{"formula": "α-cristobalite SiO2(101) surface with 4.9 single silanol groups/nm²", "case": "reaction Zn-O-H* + ZrCl4 → Zn-O-ZrCl3* + HCl (next cycle's ligand exchange; following O-H* + ZnMe2 → O-ZnMe* + CH4 and then O-ZnMe* + H2O → O-Zn(OH)* + CH4; the grafted Zn is bonded to one O and one OH of the surface), computational cell spanning 1.63 nm^2", "xc": "r2SCAN+rVV10", "remark": "charges from the smooth valence density", "Bader charge of the reacting O atom at the transition state [e]": -1.19, "Bader charge of the reacting H atom at the transition state [e]": 0.47, "Bader charge of the reacting Zr atom at the transition state [e]": 2.42, "Bader charge of the reacting Cl atom at the transition state [e]": -0.51}